First-principles data

Compound; Symmetry; System; Theory; Remark; Total spin magnetic moment of the cell [μ_B]; Highest spin magnetic moment among all atomic sites [μ_B]
MnCuTe2; P-4m2; cadmium atom occupying a manganese lattice site (CdMn), 10% Cd doping; HSE06; -; 35; 4.470
Li2H6PtO6; P-3; Pb substituting for Li, 1 in 6; LDA; doubtful: the moment doesn't fit the electron count, so bands are partly filled on this k-mesh; 0.539; 0.092
Al6Ga10PSe13S2; P3m1; distant dopant pair; r2SCAN+D4; doubtful: the run may have ended in a false, metastable or unconverged electronic or spin state; 0.441; 0.086
NaUO4; R-3m; neutral O vacancy (4-fold site), 24-atom cell; r2SCAN; -; 2; 0.367
ScOBr; -; neutral Sc-on-Br antisite in a sheet, 24-atom cell; PBEsol; -; 2; 0.655
WCaO4; C2/c; manganese atom occupying a tungsten lattice site (MnW), 1/4 substitution; rSCAN; -; 1; 0.892
beta-MgMoO4; C2/m; Mn substituting for Mo (site 2 of 2), 1 in 4; LAK; -; 1; 0.921
VMgO3; Cmcm; ruthenium atom occupying a vanadium lattice site (Ru_V), 1/6 substitution; vdW-DF; -; 7; 1.334